Simulation summary

Q: What does DFT (PBE) give for the point defect Ga_i⁰ in CuAu-ordered AsGa2Sb (32-atom cell, from the pure elements) (remark: doubtful)?
A: The E_f is 1.52 eV.

Task: estimate the optB88-vdW result for the point defect Va_Zr⁰ in monoclinic HfSe2Te2Zr (No. 10) (24-atom cell, from the pure elements) (remark: doubtful: it includes the strain energy of another functional's geometry).
Answer: E_f 4.73 eV

Task: estimate the PET-OMat-S (machine-learned potential) result for the point defect C_N⁰ in tetragonal CHf5N4 (No. 87) (30-atom cell, from the pure elements).
Answer: E_f 1.34 eV

Task: estimate the DFT (PBE) result for the point defect O_i⁰ in rhombohedral Mg3O4Zn (No. 166) (32-atom cell, from the pure elements).
Answer: E_f 2.38 eV

Task: estimate the r2SCAN meta-GGA result for the point defect Va_Sc⁰ (site 2 of 2) in rhombohedral GaN5Sc4 (No. 166) (40-atom cell, from the pure elements) (remark: doubtful: it includes the strain energy of another functional's geometry).
Answer: E_f 9.82 eV

Task: estimate the DFT (PBEsol) result for the point defect C_i⁰ in orthorhombic C3GeSi4 (No. 38) (48-atom cell, from the pure elements).
Answer: E_f 1.83 eV

Q: What does DFT (PBE) give for the point defect Va_W⁰ (site 3 of 3) in trigonal MoN4W3 (No. 156) (32-atom cell, from the pure elements)?
A: The E_f is 1.45 eV.

Task: estimate the PET-OMat-S+D3(BJ) (machine-learned potential) result for a neutral Al vacancy in GaAlN2 (Pmc21) (32-atom cell, from the pure elements).
Answer: E_f 9.79 eV

Q: What does DFT (PBEsol) give for the point defect In_Al⁰ (site 1 of 3) in monoclinic Al3In2Sb5 (No. 8) (30-atom cell, from the pure elements) (remark: doubtful: it includes the strain energy of another functional's geometry)?
A: The E_f is -0.01 eV.

Q: What does r2SCAN meta-GGA give for the point defect S_Se⁰ (site 1 of 5) in triclinic S3Se5Sn2Zr2 (No. 1) (24-atom cell, from the pure elements) (remark: doubtful: it includes the strain energy of another functional's geometry)?
A: The E_f is -0.21 eV.

Q: What does r2SCAN meta-GGA give for a neutral Ge vacancy in ZnGeN2 (R-3m) (28-atom cell, from the pure elements)?
A: The E_f is 5.15 eV.

Task: estimate the revPBE result for the point defect Va_Si⁰ (site 3 of 4) in triclinic O2Si (No. 1) (24-atom cell, Si-rich) (remark: doubtful: it includes the strain energy of another functional's geometry).
Answer: E_f 13.12 eV

Q: What does r2SCAN meta-GGA give for the point defect Se_S⁰ (site 2 of 2) in rhombohedral SSeZn2 (No. 160) (32-atom cell, from the pure elements)?
A: The E_f is 0.26 eV.

Task: estimate the DFT (PBEsol) result for the point defect Va_O⁰ (3-fold site) in orthorhombic MgO6V2 (No. 38) (36-atom cell, from the pure elements).
Answer: E_f 3.79 eV

Q: What does PET-OMat-S (machine-learned potential) give for the point defect Va_Ti⁰ in tetragonal C3NbTaTi (No. 107) (30-atom cell, from the pure elements)?
A: The E_f is 5.44 eV.

Task: estimate the PBE+D3(BJ) result for the point defect Va_Ge⁰ (site 2 of 3) in monoclinic CGeSi2 (No. 8) (36-atom cell, from the pure elements) (remark: doubtful: it includes the strain energy of another functional's geometry).
Answer: E_f 1.04 eV

Task: estimate the PBE+D3(BJ) result for the point defect Va_Te⁰ (6-fold site) in triclinic Sb4Se3Te3 (No. 2) (30-atom cell, from the pure elements).
Answer: E_f 1.61 eV

Task: estimate the PET-OMAD-S (machine-learned potential) result for the point defect Mg_i⁰ in hexagonal AlAu2Mg (No. 194) (32-atom cell, from the pure elements).
Answer: E_f 0.33 eV

Q: What does DFT (PBE) give for a neutral Al vacancy in GaAlO3 (R-3) (40-atom cell, from the pure elements) (remark: doubtful: it includes the strain energy of another functional's geometry)?
A: The E_f is 12.18 eV.

Q: What does PET-MAD-S 1.6 (machine-learned potential) give for a neutral H interstitial in Cd2AsP3 (C2) (24-atom cell, from the pure elements)?
A: The E_f is 0.80 eV.

Q: What does LAK give for a neutral Cu interstitial in Ba2ZrSnO6 (I4/m) (30-atom cell, from the pure elements) (remark: doubtful: it includes the strain energy of another functional's geometry)?
A: The E_f is 5.68 eV.

Task: estimate the r2SCAN meta-GGA result for the point defect Va_In⁰ (site 2 of 2) in monoclinic Al2GaIn2P5 (No. 8) (30-atom cell, from the pure elements).
Answer: E_f 4.19 eV

Q: What does DFT (PBE) give for the point defect Va_As⁰ in tetragonal As2Ni2Sr (No. 139) (under +1.2% of biaxial strain in the (001) plane (on the ordered crystal's own axes), 25-atom cell, from the pure elements)?
A: The E_f is 1.74 eV.

Task: estimate the LAK result for the point defect Va_Te⁰ (site 5 of 9) in a sheet of Bi5SbTe9 (30-atom cell, from the pure elements) (remark: doubtful: it includes the strain energy of another functional's geometry).
Answer: E_f 1.20 eV

Q: What does rSCAN give for the point defect Hf_Re⁰ in trigonal HfReSi (No. 157) (27-atom cell, from the pure elements) (remark: doubtful: it includes the strain energy of another functional's geometry)?
A: The E_f is 1.62 eV.

Task: estimate the MACE-MPA-0 (machine-learned potential) result for the point defect Va_K⁰ (5-fold site) in tetragonal H4K4NiPt (No. 123) (30-atom cell, from the pure elements).
Answer: E_f 0.63 eV

Q: What does SevenNet-l3i5 (machine-learned potential) give for the point defect Va_O⁰ (site 3 of 6) in tetragonal K3Nb2O9Ta (No. 99) (30-atom cell, from the pure elements)?
A: The E_f is 5.70 eV.

Task: estimate the PET-MAD-S 1.6 (machine-learned potential) result for the point defect Va_Zr⁰ (site 1 of 2) in rhombohedral C4TaZr3 (No. 166) (32-atom cell, from the pure elements).
Answer: E_f 8.01 eV

Q: What does DFT (PBE) give for a neutral N vacancy (site 5 of 16) in Si9Ge3N16 (P1) (28-atom cell, from the pure elements)?
A: The E_f is 4.17 eV.

Task: estimate the DFT (PBEsol) result for the point defect Va_Ti⁰ (next to 15 Re and 1 Ti) in χ-phase Re24Ti5 (29-atom cell, Re-rich).
Answer: E_f 2.61 eV

Task: estimate the DFT (PBE) result for the point defect Li_i⁰ in cubic HfMoO6Sr (No. 216) (36-atom cell, from the pure elements) (remark: doubtful).
Answer: E_f -2.47 eV

Q: What does DFT-LDA give for a neutral N vacancy (site 4 of 4) in In3GaN4 (P3m1) (32-atom cell, from the pure elements) (remark: doubtful: it includes the strain energy of another functional's geometry)?
A: The E_f is 1.93 eV.